Calculated properties

Cr4ZnGaS8 in #119, neutral Zn self-interstitial (Zn_i), periodic cell with 28 atoms; HSEsol; total spin moment m_s of the cell: 25.78 μ_B; largest local magnetic moment (spin contribution): 3.427 μ_B
cinnabar-type HgTe, substitutional Fe impurity at the Hg site (Fe_Hg), 1/12 substitution; DFT-LDA; total spin moment m_s of the cell: 4.001 μ_B; largest local magnetic moment (spin contribution): 3.122 μ_B
V2Ni9Ga in #123, substitutional Hg impurity at the Ga site (Hg_Ga), 1/4 substitution; DFT (PBEsol) (remark: doubtful); total spin moment m_s of the cell: 0.000 μ_B
ScIn4AlN6 in C2, neutral In vacancy (site 3 of 4), 36-atom cell; DFT (r2SCAN); total spin moment m_s of the cell: 3 μ_B; largest local magnetic moment (spin contribution): 0.662 μ_B
Ag3TaSe2Te2 in #35, neutral Ta vacancy defect (Vac_Ta), periodic cell with 32 atoms; MS2 (remark: doubtful: the moment doesn't fit the electron count, so bands are partly filled on this k-mesh); total spin moment m_s of the cell: 1.524 μ_B; largest local magnetic moment (spin contribution): 0.282 μ_B
ZnP2O4H4 in #51, substitutional Cl impurity at the O site (Cl_O) (2-fold site), 1/16 substitution; r2SCAN+D3(BJ); total spin moment m_s of the cell: 1 μ_B; largest local magnetic moment (spin contribution): 0.128 μ_B
Cs2AgCl in #63, neutral Cl vacancy defect (Vac_Cl), periodic cell with 40 atoms; hybrid DFT (HSE06); total spin moment m_s of the cell: 1 μ_B; largest local magnetic moment (spin contribution): 0.012 μ_B
HfSn2S6 in #164, neutral Hf vacancy defect (Vac_Hf), periodic cell with 36 atoms; rev-vdW-DF2 (remark: doubtful: the moment doesn't fit the electron count, so bands are partly filled on this k-mesh); total spin moment m_s of the cell: 0.667 μ_B; largest local magnetic moment (spin contribution): 0.074 μ_B
L12 PdCu3, substitutional Co impurity at the Pd site (Co_Pd), 1/8 substitution; DFT (PBEsol) (remark: doubtful); total spin moment m_s of the cell: 1.526 μ_B
Ga8Se5S3 in #156, substitutional Ge impurity at the Ga site (Ge_Ga) (site 2 of 8), 1/24 substitution; HSE06+D3(BJ) (remark: doubtful); total spin moment m_s of the cell: 1 μ_B
Mg3Cd2ZnSe6 in #156, neutral Cd vacancy defect (Vac_Cd) (site 2 of 2), periodic cell with 48 atoms; DFT (PBEsol); total spin moment m_s of the cell: 0.059 μ_B; largest local magnetic moment (spin contribution): 0.017 μ_B
SrRuIrO6 in #149, neutral Sr self-interstitial (Sr_i), periodic cell with 27 atoms; DFT (r2SCAN) (remark: doubtful); total spin moment m_s of the cell: 5 μ_B; largest local magnetic moment (spin contribution): 1.467 μ_B
Rb4CuSi2O7 in #2, substitutional N impurity at the O site (N_O) (site 3 of 4), 1/14 substitution; DFT (PBEsol) (remark: doubtful); total spin moment m_s of the cell: 1 μ_B; largest local magnetic moment (spin contribution): 0.601 μ_B
MoGaO4 in #109, neutral H interstitial (H_i), periodic cell with 36 atoms; r2SCAN+D3(BJ); total spin moment m_s of the cell: 7 μ_B; largest local magnetic moment (spin contribution): 1.019 μ_B
CsLaTe2 in #194, substitutional Bi impurity at the Te site (Bi_Te), with 6.25% bismuth; DFT (PBEsol) (remark: doubtful: the moment doesn't fit the electron count, so bands are partly filled on this k-mesh); total spin moment m_s of the cell: 0.779 μ_B; largest local magnetic moment (spin contribution): 0.325 μ_B
TiFeIrGa in #216, substitutional Pd impurity at the Ir site (Pd_Ir), 1/8 substitution; DFT-LDA (remark: doubtful: the moment doesn't fit the electron count, so bands are partly filled on this k-mesh); total spin moment m_s of the cell: 0.556 μ_B; largest local magnetic moment (spin contribution): 0.078 μ_B
β-cristobalite SiO2 in #122, substitutional Pd impurity at the Si site (Pd_Si), 1/16 substitution; DFT (r2SCAN); total spin moment m_s of the cell: 2 μ_B; largest local magnetic moment (spin contribution): 0.838 μ_B
K2Na3AuO4 in #12, neutral K self-interstitial (K_i), periodic cell with 30 atoms; vdW-DF2; total spin moment m_s of the cell: 0.992 μ_B; largest local magnetic moment (spin contribution): 0.383 μ_B
hexagonal LiO, substitutional Cu impurity at the Li site (Cu_Li) (site 2 of 2), with 25% copper; DFT-LDA; total spin moment m_s of the cell: 0.000 μ_B; largest local magnetic moment (spin contribution): 0.000 μ_B
Ti3InN in Pm-3m, Fe substituting for In, 1 in 8; SOGGA (remark: doubtful: the moment doesn't fit the electron count, so bands are partly filled on this k-mesh); total spin moment m_s of the cell: 3.222 μ_B; largest local magnetic moment (spin contribution): 2.146 μ_B
Rb2OsO2F4 in #12, neutral Os vacancy defect (Vac_Os), periodic cell with 36 atoms; SOGGA (remark: doubtful: the moment doesn't fit the electron count, so bands are partly filled on this k-mesh); total spin moment m_s of the cell: 0.998 μ_B; largest local magnetic moment (spin contribution): 0.392 μ_B
tavorite FeSO4F in #15, substitutional Ni impurity at the Fe site (Ni_Fe), 1/4 substitution; DFT (PBEsol) (remark: not the ground state; doubtful: two programs disagree under PBEsol); total spin moment m_s of the cell: 16 μ_B
SnS2 in R-3m, Ta substituting for Sn (site 2 of 2), 1 in 12; rVV10 (remark: doubtful: the moment doesn't fit the electron count, so bands are partly filled on this k-mesh); total spin moment m_s of the cell: 0.556 μ_B; largest local magnetic moment (spin contribution): 0.132 μ_B
MgTa2N4 in Cmcm, neutral Ta vacancy, 42-atom cell; hybrid DFT (HSE06) (remark: doubtful); total spin moment m_s of the cell: 5 μ_B